DFT results

crystal	symmetry	system	method	result
zinc-blende GaAs	F-43m	interstitial Co, charge +1, spin 1, about Td symmetry	PBEsol on HSE06 geometries	N↑ − N↓ summed over all As atoms 0.21 electrons; N↑ − N↓ summed over all Co atoms 1.64 electrons; N↑ − N↓ summed over all Ga atoms 0.14 electrons
diamond (carbon)	-	As–C complex (As_C–C_i), charge +2, spin 1/2, about Cs symmetry	DD-PBE0 on HSE06 geometries	N↑ − N↓ summed over all As atoms 0.02 electrons; N↑ − N↓ summed over all C atoms 0.98 electrons